Computed values

According to transition-state theory on ωB97M-V//r2SCAN+rVV10, the reaction HfCl4 → HfCl3* + Cl* on hydroxyl-covered (-111) face of monoclinic-phase HfO2 with 2.3 singly coordinated and 2.3 bridging OH species per nm² (at a gas pressure of 10 Pa, in a 1.31 nm² simulation cell) (remark: r2SCAN+rVV10 missed its lab check on sticking probabilities; a higher saddle may lie on the way; other bonds change too; the product can fall back, so it assumes a further step that takes 1 s) has a log10 of the net rate per site in s⁻¹, ignoring competing reactions (150 °C) of -1.0, a log10 of the net rate per site in s⁻¹, ignoring competing reactions (250 °C) of -0.9, a log10 of the net rate per site in s⁻¹, ignoring competing reactions (350 °C) of -0.8 and a log10 of the net rate per site in s⁻¹, ignoring competing reactions (450 °C) of -0.8.

According to transition-state theory on rev-vdW-DF2//r2SCAN+rVV10, the reaction [C2H3O2]* + HfCp(OMe)3 → OMe* + [C2H3O2]Hf(C5H5)(OMe)2 (HfCp(OMe)3 = (cyclopentadienyl)trimethoxohafnium) at a full inhibitor layer of acetic acid (bound by AcOH + NH2* → C2H3O2* + NH3; 4.3 per nm²) on a-Si3N4 with 4.3 NH2/nm² and 4.3 NH/nm² (at a gas pressure of 10 Pa, in a 1.16 nm² simulation cell) (remark: not checked against measurements; a higher saddle may lie on the way; from a constrained structure, not a true saddle; its edge-sharing tetrahedra may be unusually reactive; one patch of a glass that a learned potential made; the by-product is still bonded; the slab has a lower form; with estimated vibrations) has a log10 of the net rate per site in s⁻¹, ignoring competing reactions (150 °C) of -17.2, a log10 of the net rate per site in s⁻¹, ignoring competing reactions (250 °C) of -15.2 and a log10 of the net rate per site in s⁻¹, ignoring competing reactions (350 °C) of -13.9.